DFT results

PBEsol+D3(BJ) predicts that the (010) facet of cadmium mercury sulfide CdHgS2 (space group Pmc21, no. 26) (slab thickness = 21.5 Å) has an EA of 5.3 eV.

PBEsol gives Ni at the Au position in intermetallic Au2In (space group I4/mmm, no. 139) (1 of 18 replaced) a substitution energy E_sub of 0.5 eV.

r2SCAN predicts that Ag at the Rh position in intermetallic RuRhGa2 (space group P4/mmm, no. 123) (1 of 8 replaced) has a DOS near EF (about ±0.4 eV) of 0.303 states/eV per atom.

SevenNet-0 (machine-learned potential) gives the (100) surface of Ti2Se (space group C2/m) (6.9 Å film) a surface energy γ of 0.7 J m-2.

LDA predicts that intermetallic Ag3Al (space group R-3m, no. 166) has a DOS near EF (about ±0.2 eV) of 0.299 states/eV per atom.

GAM predicts that Nb (space group Cccm, no. 66) has a DOS near EF (about ±0.2 eV) of 1.055 states/eV per atom.

WC predicts that the rubidium potassium gold bromide RbKAuBr4 (space group Pmmm, no. 47) has a formation energy from the elements of -1.2 eV per atom.

PBEsol gives Ni at the Zn position in sphalerite ZnTe (1 of 27 replaced) a net spin magnetization integrated over the cell of 2 μB and a largest atomic spin magnetic moment of 0.931 μB.

r2SCAN predicts that a neutral Ga-on-In antisite in indium gallium aluminum phosphide InGa2AlP4 (space group I-4, no. 82) (40-atom supercell) has an average displacement of first-nearest-neighbor atoms away from the defect site of -0.140 angstrom and a largest atomic shift in the host crystal of 0.141 angstrom.

r2SCAN-L predicts that Mo at the Ta position in intermetallic TaNbCo3Cu (space group Amm2, no. 38) (1 of 6 replaced) (remark: doubtful: it includes the strain energy of another functional's geometry) has a substitution energy E_sub of 0.5 eV.

rev-vdW-DF2 gives a neutral vacancy on the Mg sublattice (site 2 of 2) in magnesium hafnium tin oxide Mg2HfSnO6 (space group R3, no. 146) (relative to the pure elements, supercell of 40 atoms) (remark: doubtful: it includes the strain energy of another functional's geometry) an E_f of 9.0 eV.

PBEsol gives the (110) facet of Heusler InCu2Sm (slab thickness = 7.1 Å) (remark: not the ground state) an E_vac − EF of 3.2 eV.